Calculated properties

Within r2SCAN+rVV10, a gain peak (mostly the O-H stretch of OH bonded to Si) in the infrared difference spectrum (after less before, reacting groups only, field normal to the surface, 20 cm-1 line width) of the step O-SiMe3* + WF6 → O-WF5* + SiMe3F (earlier: SiMe3(NMe2) binds at O-H and loses NMe2 as HNMe2) on (101)-oriented alpha-cristobalite SiO2 with 4.9 Q3 Si-OH surface sites per nm² (1.6 nm² cell) (remark: not checked against measurements; the product may have lower forms) is found to have an integrated absorption intensity A gained per cell, as for one IR line of equal height of 53 km/mol.
Within r2SCAN+rVV10, a gain peak (mostly the antisymmetric deformation of CH3 bonded to C) in the infrared difference spectrum (after less before, reacting groups only, field normal to the surface, 20 cm-1 line width) of the step ZnEt* → Zn* + Et* (earlier: ZnEt2 dissociates at its bond to Et) on clean Ir(111) (1.0 nm² cell) (remark: not checked against measurements; noisy force constants; the product may have lower forms) is found to have an integrated absorption intensity A gained per cell, as for one IR line of equal height of 1.6 km/mol.
A gain peak (mostly the symmetric stretch of H bonded to Ru and Si) in the infrared difference spectrum (after less before, reacting groups only, field normal to the surface, 20 cm-1 line width) of the step SiH3(NiPr2) → SiH3* + NiPr2* on bare Ru(0001) (1.0 nm² cell) was studied in r2SCAN+rVV10 (remark: not checked against measurements; the product may have lower forms), where its integrated absorption intensity A gained per cell, as for one IR line of equal height equals 10 km/mol.